Crystal  Space group  measured  Functional  Result
Ca2AgAl3  R-3m, rhombohedral  -  r2SCAN  ρ 3.53 g/cm³; decomposition energy (negative if stable) 13 meV/atom; atomization energy per atom 3.32 eV atom⁻¹; total DOS at the Fermi energy 0.44 per eV per atom
CaNiPdP2  I-4m2, tetragonal  -  r2SCAN  ρ 5.75 g/cm³; decomposition energy (negative if stable) 49 meV/atom; atomization energy per atom 4.40 eV atom⁻¹; total DOS at the Fermi energy 0.41 per eV per atom
LiI3  P42/m, tetragonal  -  r2SCAN+D4  ρ 3.71 g/cm³
BaTeO3  R3m  -  r2SCAN  ρ 5.61 g/cm³; decomposition energy (negative if stable) 108 meV/atom; atomization energy per atom 4.56 eV atom⁻¹
bismuth selenoiodide  Pnma, orthorhombic  density 7.16 g/cm³ (298 K, X-ray)  r2SCAN+rVV10  ρ 6.95 g/cm³; decomposition energy (negative if stable) -20 meV/atom; atomization energy per atom 2.73 eV atom⁻¹
Mo3NiB3  Cmcm, orthorhombic  -  LDA  ρ 9.05 g/cm³; total DOS at the Fermi energy 0.36 per eV per atom
IrI2Cl  C2/m  -  r2SCAN+rVV10  ρ 6.68 g/cm³; decomposition energy (negative if stable) 17 meV/atom; atomization energy per atom 3.32 eV atom⁻¹
NbVO5  P4, tetragonal  -  r2SCAN  ρ 4.00 g/cm³; decomposition energy (negative if stable) 21 meV/atom; atomization energy per atom 6.31 eV atom⁻¹
TbTl9  P2/m  -  r2SCAN  ρ 11.26 g/cm³; decomposition energy (negative if stable) 53 meV/atom; total DOS at the Fermi energy 0.49 per eV per atom
α-As2Te3  C2/m  density 6 g/cm³ (300 K)  r2SCAN+D4  ρ 5.98 g/cm³; decomposition energy (negative if stable) -3 meV/atom
CaTl2Pb  P3121  -  r2SCAN  ρ 9.50 g/cm³; decomposition energy (negative if stable) 9 meV/atom; atomization energy per atom 2.59 eV atom⁻¹; total DOS at the Fermi energy 0.48 per eV per atom
Pd3ZnIn2  P-3m1  -  r2SCAN  ρ 10.40 g/cm³; decomposition energy (negative if stable) 27 meV/atom; atomization energy per atom 3.65 eV atom⁻¹; total DOS at the Fermi energy 0.33 per eV per atom